DFT results

| compound | space group | case | theory | density of states N(E) averaged over approximately EF ± 0.2 eV [states/eV per atom] |
|---|---|---|---|---|
| Heusler HfNi₂Sn | - | (110) facet, thickness t = 6.6 Å | r2SCAN+rVV10 | 0.722 |
| HfTiGe | I4/mmm | (001) surface, 14.7 Å film | WC | 0.918 |